{"formula": "2D heterostructure Mo0.5W0.5Se2/WSe2", "xc": "HSE06 with r²SCAN's spin-orbit shift", "calculated energy gap of WSe2 [eV]": 1.72, "calculated energy gap of Mo0.5W0.5Se2 [eV]": 1.76}
{"formula": "2D heterostructure GaS/WS2", "xc": "HSE06 with r²SCAN's spin-orbit shift", "calculated energy gap of WS2 [eV]": 2.04, "calculated energy gap of GaS [eV]": 3.30}
{"formula": "2D heterostructure PtSeTe/GeH", "xc": "HSE06 with r²SCAN's spin-orbit shift", "calculated energy gap of GeH [eV]": 1.95, "calculated energy gap of PtSeTe [eV]": 1.13}
{"formula": "MoS2 on In2Se3-tet", "xc": "HSE06 with r²SCAN's spin-orbit shift", "calculated energy gap of In2Se3-tet [eV]": 1.50, "calculated energy gap of MoS2 [eV]": 2.07}
{"formula": "MoSSe on MoTeS", "xc": "HSE06 with r²SCAN's spin-orbit shift", "calculated energy gap of MoTeS [eV]": 1.49, "calculated energy gap of MoSSe [eV]": 1.94}
{"formula": "2D heterostructure MoSTe/MoS2", "xc": "HSE06 with r²SCAN's spin-orbit shift", "calculated energy gap of MoS2 [eV]": 2.07, "calculated energy gap of MoSTe [eV]": 1.49}